Computed values

epsilon-Fe (0001) surface, 7.7 Å slab by DFT (PBE) (remark: doubtful) => electronic density of states near the Fermi level (within about 0.2 eV) 1.804 states/eV per atom
CsCl-type AuMg (110) surface, 18.4 Å slab by PBE+D3 => electronic density of states near the Fermi level (within about 0.2 eV) 0.310 states/eV per atom
hexagonal NbSi<sub>2</sub> (0001) surface, 4.4 Å slab by r2SCAN meta-GGA => electronic density of states near the Fermi level (within about 0.2 eV) 0.552 states/eV per atom
TaVP<sub>2</sub> (100) surface (space group Imm2), 4.9 Å slab by vdW-DF => electronic density of states near the Fermi level (within about 0.2 eV) 1.124 states/eV per atom